Formula, Case, Functional, Remark, Thermodynamic transition level ε(+2/+1) relative to the Ge valence band maximum [eV]
Ge-Ge + O complex at a regular bond near the nitrided GeO2/Ge(001) interface, 1.1 Å into the Ge from interface 2, HSE06, one site in one model; a metastable level; its rebonding leaves an atom further out short of a bond; this method missed its lab check, 0.33